Calculated properties

| formula | symmetry | functional | remark | result |
|---|---|---|---|---|
| Sn₂SbI₂ | P3̄m1 | the learned potential PET-MAD, at its own relaxed structure and not DFT's | - | equilibrium volume predicted by a machine-learned interatomic potential 36.50 Å^3/atom; MLIP formation energy (MLIP-relaxed structures) -0.225 eV per atom; energy relative to competing phases from a machine-learning potential at its own optimized geometries 94 meV/atom |
| Na2NbSbO6 | P21/c | r²SCAN, of the electrons alone, at long wavelengths | - | RI 2.085; birefringence 0.010 |
| full-Heusler LiIrGa₂ | - | DFT-r2SCAN | - | ρ 10.27 g/cm3; energy relative to the most stable decomposition products -9 meV/atom; cohesive energy per atom 4.13 eV per atom; Fermi-level density of states 0.36 per eV per atom |
| Cs₄K₂(O₂)₃ | Immm | DFT-r2SCAN | - | ion-clamped dielectric constant (r²SCAN) 2.78 |
| SrSnN₂ | R3̄m | DFT-HSE06 | - | ΔHf -0.22 eV per atom |
| K₂PdAs₂ | Cmcm | r²SCAN+rVV10 | - | ρ 4.05 g/cm3; energy relative to the most stable decomposition products -69 meV/atom; cohesive energy per atom 3.09 eV per atom |
| Y₂Mg₄Cd₂Te | I4/mmm | DFT-r2SCAN | - | ΔHf -0.38 eV per atom |
| Hf₂SnN MAX phase | P6₃/mmc | r²SCAN+rVV10 | - | total magnetic moment per atom 0.00 Bohr magnetons per atom |
| K3VTe2S2 | Fmm2 | r²SCAN+rVV10 | - | ρ 3.10 g/cm3; energy relative to the most stable decomposition products 76 meV/atom; cohesive energy per atom 3.48 eV per atom |
| Be(N₃)Cl | C2/m | r²SCAN+rVV10 | without LO-TO splitting | maximum zone-center phonon frequency (no LO-TO splitting) 2377 1/cm |
| Ge4Te3I2 | Cm | DFT-HSE06 | - | theoretical energy band gap 1.28 eV |
| HgCd2Br6 | C222 | r²SCAN+rVV10 | - | theoretical Kane parameter Ep for the transition across the lowest direct bandgap 3.24 eV |
| ordered Mg₀.₅Zn₁.₅TiO₄ | C2/m | DFT-r2SCAN | - | total magnetic moment per atom 0.00 Bohr magnetons per atom |
| TaSeS | P3m1 | optB86b-vdW | - | total magnetic moment per atom 0.00 Bohr magnetons per atom |
| NaCuS | P-6m2 | r²SCAN+rVV10 | - | theoretical Kane parameter Ep for the transition across the lowest direct bandgap 3.16 eV |
| CaMg4SiSb2 | R-3m | DFT-r2SCAN | - | V/N 25.7 Å^3/atom |